Ag8Se (I4/mmm), (301) surface; r²SCAN+rVV10; E$_{vac}$ − E$_F$: 4.60 eV
Rb$_2$SiP$_2$ (Ibam, No. 72); r²SCAN+rVV10; density ρ: 2.97 g/cc; energy relative to competing phases: -106 meV atom⁻¹; cohesive energy per atom: 3.32 eV per atom